DFT results

## amorphous In-Zn oxide (In:Zn = 5:1), O atom (bonded to 3 In; 2.99 Å from the defect) at an O vacancy (charge 0; the missing O was bonded to 4 In; nearest metals In at 1.9 Å, In at 2.3 Å, In at 2.5 Å, In at 2.7 Å and Zn at 3.1 Å)
r²SCAN results
remark: not checked against measurements; a learned potential made the glass; it may ionize in a larger cell; with the core hole its sign may differ
initial-state oxygen 1s core-electron binding energy minus its mean value in the film without defects: 0.05 eV
initial-state oxygen 1s core-electron binding energy minus that of the same atom without the defect: 0.21 eV

## amorphous In-Ga-O with In:Ga = 1:5, O atom (bonded to 3 Ga; 2.75 Å from the defect) at an O vacancy holding one H (charge +1; as H on metal; the missing O was bonded to 1 In and 2 Ga; nearest metals Ga at 2.0 Å, In at 2.1 Å, Ga at 3.0 Å, Ga at 3.1 Å and Ga at 3.6 Å)
r²SCAN results
remark: not checked against measurements; a learned potential made the glass; without the cell's charged background, about 0.2 eV higher per unit of positive charge; with the core hole its sign may differ
initial-state oxygen 1s core-electron binding energy minus its mean value in the film without defects: 0.04 eV
initial-state oxygen 1s core-electron binding energy minus that of the same atom without the defect: 0.04 eV

## amorphous Ga-Zn oxide (Ga:Zn = 2:1), O atom (bonded to 3 Ga; 2.70 Å from the defect) at an O vacancy with one H 2.6 Å away (charge -1; as H on metal; the missing O was bonded to 3 Ga; the metals nearest to the vacant site are Ga at 1.4 Å, Ga at 1.6 Å, Ga at 2.2 Å, Ga at 3.4 Å and Zn at 3.4 Å)
r²SCAN results
remark: not checked against measurements; a learned potential made the glass; metals trap two of the electrons; without the cell's charged background, about 0.2 eV higher per unit of positive charge; with the core hole its sign may differ
initial-state oxygen 1s core-electron binding energy minus its mean value in the film without defects: -0.73 eV
initial-state oxygen 1s core-electron binding energy minus that of the same atom without the defect: -0.20 eV

## a-InGaZnO (In:Ga:Zn = 5:1:3), O vacancy holding two H (charge +2)
r²SCAN results
remark: not checked against measurements; a learned potential made the glass; without the cell's charged background, about 0.2 eV higher per unit of positive charge; with the core hole its sign may differ; some sites include a lasting rearrangement of the glass
site-averaged initial-state chemical shift of the O 1s binding energy (mean for O up to 4 Å from the defect, OH groups excluded, relative to their own defect-free values, 6 defect sites): 0.15 eV
initial-state O 1s core-electron binding energy shift (ΔCEBE) from the same atoms in the defect-free host, averaged over non-hydroxyl O within 4 Å of the defect, minimum of 6 sites sampled: 0.08 eV
O 1s core-level shift ΔEB in the initial-state approximation, averaged over O within 4 Å of the defect excluding hydroxyl groups and referenced to those atoms without the defect (highest value among 6 sites): 0.22 eV

## amorphous In-Ga-O with In:Ga = 3:1, O atom (bonded to 1 In and 2 Ga; 3.04 Å from the defect) at interstitial H (charge +1; as a hydroxyl; nearest metals Ga at 2.4 Å, In at 2.6 Å, In at 2.7 Å, In at 3.4 Å and In at 3.6 Å)
r²SCAN results
remark: not checked against measurements; a learned potential made the glass; without the cell's charged background, about 0.2 eV higher per unit of positive charge; with the core hole its sign may differ
initial-state oxygen 1s core-electron binding energy minus its mean value in the film without defects: 0.64 eV
initial-state oxygen 1s core-electron binding energy minus that of the same atom without the defect: 0.21 eV

## amorphous In-Ga-Zn oxide (In:Ga:Zn = 10:1:1), O atom (bonded to 2 In and 1 Ga; 2.94 Å from the defect) at interstitial H (charge -1; as a hydroxyl; nearest metals Ga at 2.7 Å, Zn at 2.7 Å, In at 2.8 Å, In at 3.0 Å and In at 3.2 Å)
r²SCAN results
remark: not checked against measurements; a learned potential made the glass; it may ionize in a larger cell; metals trap two of the electrons, and in HSE06 such forms are almost never as stable as charge +1; includes a lasting rearrangement of the glass; without the cell's charged background, about 0.2 eV higher per unit of positive charge; with the core hole its sign may differ
initial-state oxygen 1s core-electron binding energy minus its mean value in the film without defects: -0.20 eV
initial-state oxygen 1s core-electron binding energy minus that of the same atom without the defect: -0.28 eV

## a-InGaZnO (In:Ga:Zn = 4:1:1), O atom (bonded to 2 In, 1 Ga and 1 Zn; 3.03 Å from the defect) at interstitial H (charge +1; as a hydroxyl; nearest metals Zn at 2.4 Å, Zn at 2.5 Å, In at 2.6 Å, Ga at 2.6 Å and Ga at 2.8 Å)
r²SCAN results
remark: not checked against measurements; a learned potential made the glass; without the cell's charged background, about 0.2 eV higher per unit of positive charge; with the core hole its sign may differ
initial-state oxygen 1s core-electron binding energy minus its mean value in the film without defects: 0.31 eV
initial-state oxygen 1s core-electron binding energy minus that of the same atom without the defect: 0.13 eV

## a-InGaZnO (In:Ga:Zn = 1:2:1), O atom (bonded to 1 In and 2 Ga; 3.63 Å from the defect) at an O vacancy holding one H (charge -1; as H on metal; the missing O was bonded to 1 In, 1 Ga and 1 Zn; nearest metals Zn at 1.7 Å, Ga at 1.9 Å, In at 2.6 Å, Ga at 3.0 Å and Ga at 3.4 Å)
r²SCAN results
remark: not checked against measurements; a learned potential made the glass; it may ionize in a larger cell; metals trap two of the electrons, and in HSE06 such forms are almost never as stable as charge +1; without the cell's charged background, about 0.2 eV higher per unit of positive charge; with the core hole its sign may differ
initial-state oxygen 1s core-electron binding energy minus its mean value in the film without defects: -0.16 eV
initial-state oxygen 1s core-electron binding energy minus that of the same atom without the defect: 0.01 eV